We ran r²SCAN on r²SCAN+rVV10 geometries on the reaction Si-OH + HCl → Si-Cl + H2O of one molecule with one Si-OH bond in SiO₂ glass with six Si atoms per OH group (represented by Si₃₆O₇₅H₆) (lowest found in a search over such bonds) (remark: the same calculation in r2SCAN+rVV10 missed its lab check on reaction energies; the glass is a bond-switching model) and found that its ΔEr (free gas + empty glass → reacted glass + free gaseous byproduct, < 0 if favorable) is 0.21 eV.

We ran CCSD(T)//ωB97X-D3(BJ) on gaseous MgCl (name: magnesium monochloride) (remark: not checked against measurements) and found that its ionisation energy (vertical) is 7.77 eV, its adiabatic ionization energy (AIE) is 7.70 eV, its vertical electron affinity is 1.49 eV, its adiabatic electron affinity is 1.59 eV and its VDE (anion) is 1.71 eV.

We ran RPBE + Boltzmann transport on alpha-MoSi₂ (remark: the same calculation in r2SCAN missed its lab check) and found that its a-axis phonon-limited resistivity at 373 K is 27.2 μΩ cm, its electron-phonon resistivity at 373 K along [001] is 17.9 μΩ cm and its direction-averaged phonon-limited resistivity at 373 K is 23.2 μΩ cm.

We ran DFT-r2SCAN on an O atom (bonded to 2 In, 1 Ga and 1 Zn at 1.87 to 2.29 Å) in amorphous InGaZnO4 (cooled at 3 K/ps) (defect-free, quenched sample 8) (remark: such values missed their lab check; a learned potential made the glass) and found that its ¹⁷O quadrupolar coupling constant C_Q is -2.11 MHz and its EFG asymmetry parameter η is 0.86.

When one Ni atom on free-standing pristine monolayer 1H-MoS2 is calculated with HSE06+rVV10 on r²SCAN+rVV10 geometries (remark: the same calculation in r2SCAN+rVV10 missed its lab check), the maximum binding energy over all sites, relative to the free atom (positive = bound) is 2.31 eV and the transition-state energy for penetration relative to the free atom is 1.14 eV.

We ran ωB97M-V/C-PCM//B3LYP-D4 on Si–O bond breaking mediated by two HF in the SiO₂ model compound Si(OSiH₃)₃-OH in water (3 further explicit waters, etchant at 1 mol/L, its parts already together, associative path) (remark: this method missed its lab check; the change with temperature is unreliable) and found that its log10(k_Eyring/s⁻¹) per bond at 80 °C with 1 mol/L pre-associated etchant is -0.3.

When the aqueous cleavage of the Si-N bond of Si(NH2)3-NHSi(NH2)3 (a cluster model of silicon nitride) by HF2⁻ (3 further explicit waters, etchant at 1 mol/L, associative path) is calculated with r²SCAN-D4/SMD//B3LYP-D4 (remark: this method missed its lab check), the G(TS4) − G(separated reactants) for Si-N cleavage at 25 °C is 3.3 kJ/mol and the G(product complex) − G(separated reactants) at 25 °C is -60.2 kJ/mol.

When the reaction CH* → C* + H* on Ir(111) is calculated with rev-vdW-DF2 (remark: this method missed its lab check), the activation energy from the adsorbed reactant is 1.10 eV.

When interstitial H in zinc-blende SiGe (F-43m) (an ordered alloy, charge -1, C3v symmetry, local vibrational mode: the highest of 3, mainly a stretch of Si-H) is calculated with DFT-r2SCAN, the mode kinetic energy fraction on the defect H is 0.98 and the vibration angle of the defect's H atom from a ⟨111⟩ direction is 0 °.

We ran DFT-HSE06 on Ni in an interstitial position (Niᵢ) in h-BN (#194) (remark: a lower state may be missing; less sure for a partly filled d or f shell; a charge may not be stable; the host's gap may be too narrow; this method missed its lab check) and found that its ε(-2/0) − Ev is 5.31 eV and its Ec − ε(-2/0) is 0.20 eV.

When the gas-phase reaction InMe2I → InMeI + Me is calculated with ωB97M(2)//PBE0-D3(BJ) (remark: not checked against measurements), the bond dissociation enthalpy at 298 K is 262.9 kJ/mol.

We ran transition-state theory on r²SCAN+rVV10 on the etch step (*Si)2(*SiH)Si(OH) + H2O(g) → (*Si)(*SiH)Si(OH)2 + *SiH (H2O breaking the Si-Si back bond) on OH/H-terminated Si(100)-(2×1), one OH and one H per dimer, with the OH groups all on one side of the row (1.18 nm² cell) (remark: this method missed its lab check on barriers) and found that its log10 of the rate of passing over the activation barrier in s⁻¹ per available site, gas reactant at 1 Torr, 250 °C is -6.8, its log10 of the rate of passing over the activation barrier in s⁻¹ per available site, gas reactant at 1 Torr, 600 °C is -3.2, its common logarithm of the elementary-step rate constant in s⁻¹ at 25 °C, referenced to the adsorbed state is -13.3, its common logarithm of the elementary-step rate constant in s⁻¹ at 250 °C, referenced to the adsorbed state is -2.3 and its common logarithm of the elementary-step rate constant in s⁻¹ at 600 °C, referenced to the adsorbed state is 3.5.

When the P–P complex (PGe–PGe) in diamond-cubic Ge (#227) (at the measured lattice, charge 0, atom: Ge with 1 P at 2.33 Å and 3 Ge at 2.42 to 2.47 Å, 2.3 Å from the defect) is calculated with r²SCAN ΔSCF (remark: such values missed their lab check; one k-point can split like atoms by about 0.3 eV), the Ge 2p core-electron binding energy shift (ΔCEBE) relative to the pristine lattice is 0.17 eV, the Ge 2p BE shift due to initial-state effects, relative to the perfect lattice is 0.15 eV and the screening contribution to the Ge 2p binding-energy shift with respect to the pristine crystal is 0.02 eV.

When an antipolar Pbca ZrO₂ (001) slab in vacuum (8 cation layers) (indexed on a 10.1 × 5.3 × 5.1 Å cell, bare) is calculated with one-shot HSE06 on r²SCAN+rVV10 orbitals and geometries (remark: this method missed its lab check; the k-mesh can miss a band edge), the bulk-referenced ionization potential (average of the two surfaces) is 7.96 eV.

When the reaction OH(surface) + HCl(g) → Cl(surface) + H2O(g) on α-quartz SiO2(0001) with 9.7 geminal silanols per nm², after replacing 6.3 OH per nm² by Cl (1.44 nm² cell) is calculated with rev-vdW-DF2//r²SCAN+rVV10 (remark: not checked against measurements), the average reaction energy from zero to this coverage is 0.46 eV and the avg. reaction energy, initial coverage 3.5 nm⁻², final coverage as stated is 0.47 eV.

We ran r²SCAN-D4//ωB97X-D3(BJ) on the gas-phase dissociative electron attachment e⁻ + BCl2(StBu) → BCl(StBu) + Cl⁻ (remark: not checked against measurements) and found that its 0 K thermochemical limit for the reaction is 1.20 eV.

We ran RPBE + defect scattering theory on niobium displaced off-center from the cobalt lattice site in CoSi₂ (#225) (remark: not checked against measurements) and found that its residual resistivity increase per at.% of defects, dilute limit is 19.0 μΩ cm per at.%.

When a vacancy of O next to a vacancy of Zr in HfZrO4 (Pc) (polar orthorhombic phase, Hf and Zr in alternate (001) planes, charge -3, spin 1/2, on the O site with 1 Hf and 2 Zr at a mean 2.11 Å, about C1 symmetry, nucleus: O with 2 Hf at 2.13 to 2.22 Å and 2 Zr at 2.13 to 2.26 Å, 5.59 Å from the atom with the most spin) is calculated with DFT-HSE06, the Fermi contact hyperfine coupling a_iso of ¹⁷O is -13.2 MHz, the anisotropic part b of the ¹⁷O hyperfine interaction (A∥ = a_iso + 2b) is -1.06 MHz, the CQ(¹⁷O) is -1.40 MHz, the EFG asymmetry parameter η is 0.13, the ∫(ρ↑ − ρ↓) dV over the atom's Voronoi cell is 0.010 electrons and the Ns↑ − Ns↓ in the atom's PAW sphere is 0.001 electrons.

We ran rev-vdW-DF2 on solid Co2Sn2(Me)6(C2)(CO)6 (C2 has SMILES [C-]#[C-]) (molecular crystal, space group P-1, 2 formula units per primitive cell) and found that its shortest intermolecular d(Sn···O) is 3.86 Å.

When an O atom (bonded to 3 In and 1 Ga; to 2 In and 1 Ga without the defect; 3.32 Å from the defect) at interstitial H (charge +1; as a hydroxyl; nearest metals In at 2.7 Å, In at 2.7 Å, Ga at 2.8 Å, In at 2.8 Å and In at 2.9 Å) in non-crystalline In-Ga oxide of metal composition In:Ga = 1:1 is calculated with DFT-r2SCAN (remark: such values missed their lab check; a learned potential made the glass; includes a lasting rearrangement of the glass), the ¹⁷O quadrupolar coupling constant C_Q is -1.99 MHz and the EFG asymmetry parameter η is 0.54.

When an O atom (bonded to 4 In; 3.15 Å from the defect) at an O vacancy holding two H (charge 0; as two H on metals; the missing O was bonded to 4 In; nearest metals In at 2.0 Å, In at 2.1 Å, In at 2.9 Å, In at 3.2 Å and In at 3.6 Å) in amorphous In2O3 is calculated with DFT-r2SCAN (remark: not checked against measurements; a learned potential made the glass; the structure isn't a minimum in HSE06; with the core hole its sign may differ), the initial-state O 1s binding energy relative to the average for oxygen in the defect-free film is 0.29 eV and the initial-state ΔBE(O 1s) vs. the same atom without the defect is 0.16 eV.

When the reaction C6H6N* + H2 → aniline + H* at a full inhibitor layer of aniline (bound by aniline + OH* → C6H6N* + H2O; 4.2 per nm²) on amorphous HfO2 with 6.7 OH per nm² (1.19 nm² cell) is calculated with HSE06-D3(BJ)//r²SCAN+rVV10 (remark: r2SCAN+rVV10 missed its lab check on layers' densities and losses; a lower path may exist; one patch of a glass that a learned potential made), the activation energy from the adsorbed state is 1.03 eV and the apparent activation energy relative to the separated reactants is 0.96 eV.

When a surface N atom (bonded to 2 H and Si, and to Ga of the adsorbate; donating 2 H bonds to N; 0.1 Å below the adsorbate-free surface's top heavy atom) beside intact adsorbed GaCl3 on β-Si₃N₄(0001) surface with 6.0 NH₂ and 6.0 NH groups per nm² (coverage 0.67 per nm²) is calculated with r²SCAN ΔSCF on r²SCAN+rVV10 geometries (remark: its lab check passed, but had no case like this), the N 1s core-level binding energy (CLBE, from the surface's pre-adsorption vacuum level, aligned to one measured peak) is 403.05 eV, the nitrogen 1s core-electron binding energy shift (ΔCEBE) from the same level in the substrate is 2.63 eV, the initial-state contribution to the substrate-referenced nitrogen 1s binding-energy shift is 2.13 eV and the final-state contribution to the N 1s core-level shift relative to the substrate peak is 0.50 eV.

We ran HSE06 on HSE06+D3(BJ) geometries on an O atom (bonded to 4 Hf at 2.06 to 2.30 Å; 5.9 Å into the amorphous HfO2 from the interface) in a stack of a-HfO₂/1L-MoS₂ heterostructure (remark: one small model of the interface) and found that its ground-state IAO charge of O is -0.76 e.